{"compound": "Zr2SSe2Te", "space_group": "P3m1", "method": "DFT (LDA)", "remark": "doubtful: it includes the strain energy of another functional's geometry", "formation energy [eV/atom]": -1.1}
{"compound": "Bi2GaIn", "space_group": "R3m", "system": "on the lattice of InGaSb2", "method": "DFT-PBE", "⟨dNN⟩ [Å]": 2.744, "⟨dNN⟩ (Bi site, 4-fold coordination) [Å]": 2.787}